compound & space group & system & functional & remark & result \\
\hline
RuAl & Pm-3m & Sn on Ru's site & r2SCAN & - & defect relaxation volume (216-site supercell) 8.6 Å3; d$_{min}$(defect–Al) 2.79 Å; Bader charge of the Sn defect atom -0.47 e \\
4H-silicon carbide & P6$_{3}$mc, no. 186 & Ni at an interstitial site, ground-state structure at each charge state q & HSE06 & not checked against measurements & defect relaxation volume for q = 0 8.3 Å3; biaxial strain coefficient of the formation energy, (001) plane, tensile strain positive, charge state q = 0 -216 meV/%; strain derivative of the defect formation energy under uniaxial tension along [100], charge state 0 -86 meV/% \\
alpha-Al2O3 & R-3c & interstitial H, in the lowest form on its migration path & r2SCAN & not checked against measurements & relaxation volume for q = -1, E$_{F}$ at the VBM 5.3 Å3; relaxation volume in charge state -1 with the Fermi level at the conduction band minimum -2.7 Å3 \\
orthorhombic Al$_{6}$Re & Cmcm, no. 63 & Re interstitial, near-⟨-112⟩ Re-Al split interstitial on the Al site & r2SCAN & - & defect relaxation volume (112-site supercell) 10.4 Å3 \\
wurtzite aluminum nitride & - & N-site vacancy, ground-state structure at each charge state q & r2SCAN & not checked against measurements & relaxation volume for q = +1, E$_{F}$ at the VBM -0.2 Å3; relaxation volume in charge state +1 with the Fermi level at the conduction band minimum 6.5 Å3; biaxial strain coefficient of the formation energy ((001) plane, tensile strain positive) in charge state +1, Fermi energy at the valence-band maximum 98 meV/%; dE_f/dε (uniaxial stress ∥ [100], tensile ε > 0, q = +1, E$_{F}$ = E$_{VBM}$) 35 meV/% \\
C54 titanium disilicide & - & B at an interstitial site, ground-state configuration along the migration path & PBEsol & not checked against measurements & relaxation volume 4.5 Å3 \\
zinc-blende GeSi & F-43m, no. 216 & vanadium at an interstitial site, ordered alloy, ground-state structure in each charge state & r2SCAN & not checked against measurements & relaxation volume for q = +2, E$_{F}$ at the VBM 10.4 Å3; relaxation volume in charge state +2 with the Fermi level at the conduction band minimum 4.8 Å3; biaxial strain coefficient of the formation energy ((001) plane, tensile strain positive) in charge state +2, Fermi energy at the valence-band maximum -71 meV/%; dE_f/dε (uniaxial stress ∥ [110], tensile ε > 0, q = +2, E$_{F}$ = E$_{VBM}$) -34 meV/% \\
cubic Si (silicon) & Fd-3m, no. 227 & Ti substituting for Si at an extrinsic stacking fault (ESF) on (111), net charge 0 e & r²SCAN (VASP) & - & V$_{rel}$ (far from the fault) 9.3 Å3 \\
cubic Al$_{3}$Sc (scandium trialuminide) & Pm-3m, no. 221 & Zn incorporated on the Sc sublattice & r2SCAN & - & defect relaxation volume (216-site supercell) -1.3 Å3; d$_{min}$(defect–Al) 2.84 Å; Bader charge of the Zn defect atom -0.32 e \\
face-centered cubic gold & - & Li substitutional & RPBE & the same calculation in PBEsol missed its lab check & relaxation volume -3.7 Å3; biaxial strain coefficient of the formation energy, (111) plane, tensile strain positive 16 meV/%; strain coefficient of the formation energy for uniaxial stress along [100], tension positive 2 meV/% \\
monoclinic InGaZnO$_{4}$ (IGZO) & P2/m, no. 10 & complex formed by an O interstitial and Al incorporated on the Ga sublattice, ordered cations, ground-state configuration in each charge state & r2SCAN & not checked against measurements & relaxation volume for q = +1, E$_{F}$ at the VBM 9.8 Å3; relaxation volume in charge state +1 with the Fermi level at the conduction band minimum 13.0 Å3 \\
zircon-type hafnium orthosilicate & - & complex formed by a Si-site vacancy and an O-site vacancy, ground-state structure at each charge state q & HSE06 & not checked against measurements & relaxation volume for q = -3, E$_{F}$ at the VBM 8.7 Å3; relaxation volume in charge state -3 with the Fermi level at the conduction band minimum -3.2 Å3 \\
β-Si3N4 & P63/m & interstitial P, in the lowest form on its migration path & PBEsol & not checked against measurements & relaxation volume for q = -1, E$_{F}$ at the VBM 4.1 Å3; relaxation volume in charge state -1 with the Fermi level at the conduction band minimum 1.9 Å3 \\
bixbyite indium(III) oxide & - & Al incorporated on the In sublattice, ground-state structure at each charge state q & DD-r²SCAN & not checked against measurements & relaxation volume for q = +1, E$_{F}$ at the VBM -9.2 Å3; relaxation volume in charge state +1 with the Fermi level at the conduction band minimum -3.5 Å3 \\
theta-copper dialuminide & - & Sc incorporated on the Al sublattice & r2SCAN & not checked against measurements & relaxation volume 7.2 Å3; biaxial strain coefficient of the formation energy, (001) plane, tensile strain positive 10 meV/%; strain coefficient of the formation energy for uniaxial stress along [100], tension positive 3 meV/% \\
wurtzite gallium(III) nitride & - & Sb incorporated on the Ga sublattice, ground-state structure at each charge state q & DD-r²SCAN & not checked against measurements & relaxation volume for q = +2, E$_{F}$ at the VBM 7.4 Å3; relaxation volume in charge state +2 with the Fermi level at the conduction band minimum 19.4 Å3; biaxial strain coefficient of the formation energy ((001) plane, tensile strain positive) in charge state +2, Fermi energy at the valence-band maximum -211 meV/%; dE_f/dε (uniaxial stress ∥ [100], tensile ε > 0, q = +2, E$_{F}$ = E$_{VBM}$) -71 meV/% \\
cubic diamond (carbon) & - & H at an interstitial site, ground-state structure at each charge state q & HSE06 & - & relaxation volume for q = -1, E$_{F}$ at the VBM 5.3 Å3; relaxation volume in charge state -1 with the Fermi level at the conduction band minimum 4.5 Å3; biaxial strain coefficient of the formation energy ((001) plane, tensile strain positive) in charge state -1, Fermi energy at the valence-band maximum -276 meV/%; rate of change of the formation energy with uniaxial-stress tensile strain along [110], q = -1, Fermi energy at the valence band edge, lowest value over orientations -270 meV/%; strain coefficient of the formation energy (tension positive) for uniaxial loading along [110] with free lateral relaxation, most positive over orientations, charge -1, Fermi level at E$_{V}$ -3 meV/% \\
orthorhombic ZrSi$_{2}$ (zirconium disilicide) & Cmcm, no. 63 & Cl at an interstitial site & r2SCAN & a host atom left its site as it relaxed; another form has nearly the same energy & defect relaxation volume (216-site supercell) 24.3 Å3; d$_{min}$(defect–Zr) 2.44 Å; Bader charge of the Cl defect atom -0.80 e \\
beta-Ga2O3 & C2/m & C on O's site next to Ti on Ga's site, in its lowest form at each charge & HSE06 & not checked against measurements & relaxation volume for q = -1, E$_{F}$ at the VBM 9.5 Å3; relaxation volume in charge state -1 with the Fermi level at the conduction band minimum 2.1 Å3; biaxial strain coefficient of the formation energy ((001) plane, tensile strain positive) in charge state -1, Fermi energy at the valence-band maximum -148 meV/%; dE_f/dε (uniaxial stress ∥ [100], tensile ε > 0, q = -1, E$_{F}$ = E$_{VBM}$) -42 meV/% \\
cubic Cu (copper) & Fm-3m, no. 225 & Mn substitutional & r2SCAN & the same calculation in PBEsol missed its lab check & relaxation volume 3.5 Å3; biaxial strain coefficient of the formation energy, (111) plane, tensile strain positive -46 meV/%; strain coefficient of the formation energy for uniaxial stress along [100], tension positive -6 meV/% \\
α-germanium & - & complex formed by F at an interstitial site and F at an interstitial site, ground-state structure at each charge state q & DD-r²SCAN & - & defect relaxation volume for q = 0 17.4 Å3; minimum dE_f/dε over defect orientations for biaxial tensile strain in the (001) plane, charge state 0 -194 meV/%; largest (most positive or least negative) strain derivative of the formation energy among defect orientations, (001) biaxial tension, q = 0 -60 meV/%; dE_f/dε for uniaxial stress ∥ [110] (ε > 0 in tension, q = 0, min. over orientations) -179 meV/%; strain sensitivity of the defect formation energy under [110] uniaxial tensile stress, signed maximum over orientations (q = 0) -7 meV/% \\
cubic Ag (elemental silver) & Fm-3m, no. 225 & O at an interstitial site, ground-state configuration along the migration path & PBEsol & this method missed its lab check & relaxation volume 12.8 Å3 \\
cubic yttria & - & Si incorporated on the Y sublattice, ground-state structure at each charge state q & DD-r²SCAN & not checked against measurements & relaxation volume for q = +2, E$_{F}$ at the VBM -9.9 Å3; relaxation volume in charge state +2 with the Fermi level at the conduction band minimum -0.6 Å3 \\
cubic CoAl (cobalt aluminide) & Pm-3m, no. 221 & bound O–vacancy pair, with the vacancy on the Co site,, O coordinated by 1 Co and 4 Al & r2SCAN & run without spin, though r2SCAN would give the crystal moments; rough, from a coarse k-mesh & relaxation volume 2.1 Å3 \\